DFT results

formula, symmetry, method, result
Y₃Zn₂Al₄ intermetallic, C2/m, DFT (r2SCAN), elastic constant C11 171 GPa; elastic constant C12 39.9 GPa; elastic constant C13 19.3 GPa; elastic constant C22 178 GPa; elastic constant C23 40.8 GPa; elastic constant C33 165 GPa
C₁₃H₁₃ClN₄O, P1̄, r2SCAN + SOC, hole-band spin splitting 0.00 meV; linear-in-k valence-band spin-splitting parameter 0.00 eV Å; spin splitting of the conduction band 0.00 meV; spin-splitting strength α in the conduction band 0.00 eV Å